Calculated properties

Crystal; Symmetry; Theory; Calculated minimum direct band gap [eV]
Sc2InAlN4; Cm; PBEsol0; 3.357
AlPb2NbO6; Pmm2, #25; DFT (r2SCAN); 1.940